GaMo3N5 (space group Pna21)
functional: r2SCAN
crystallographic density Dx: 7.24 g/cc
energy relative to competing phases: 72 meV per atom
E_coh per atom: 5.36 eV/atom
total DOS at the Fermi energy: 0.07 per eV per atom